{"compound": "Ga3 N4 Sb1", "space_group": "No. 8", "method": "PET-OMat-S (machine-learned potential)", "compression modulus [GPa]": 69}
{"compound": "Co2Ir6Ni", "space_group": "Fmmm", "system": "on the lattice of Co2Pt6Ni", "method": "GGA-PBEsol", "N(E) within ~0.2 eV of EF [states/eV per atom]": 1.201, "spin polarisation in the vicinity of the Fermi level [%]": -3.58, "largest single-site spin moment (m_max) [Bohr magnetons]": 1.402}
{"compound": "H6 Na3 Re1", "space_group": "No. 225", "method": "DFT-LDA", "calculated band-gap energy [eV]": 0.0}
{"compound": "Pb2 S4 Sn1 Zn1", "space_group": "No. 166", "method": "r²SCAN", "V/N [Å3/atom]": 23}
{"compound": "brookite titania", "system": "sheared by +2.25% between the [010] and [001] axes", "method": "DFT-LDA", "hole effective mass (harmonic mean over directions) [mₑ]": 1.475, "measured": "unstrained TiO2 (anatase, I41/amd): hole mass 0.8 m_e (298 K)"}
{"compound": "C5 Fe1 O5", "space_group": "No. 15", "system": "P = 3 GPa", "method": "r²SCAN+D3(BJ)", "remark": "doubtful", "hole effective mass (harmonic mean over directions) [mₑ]": 5.314}
{"compound": "Mg3Hg2Te5", "space_group": "I-4m2", "method": "r²SCAN", "formation energy per atom [eV per atom]": -0.7}
{"compound": "CrMoO6", "space_group": "P4/mmm", "system": "at 7.5 GPa", "method": "GGA-PBEsol", "calculated band-gap energy [eV]": 0.0}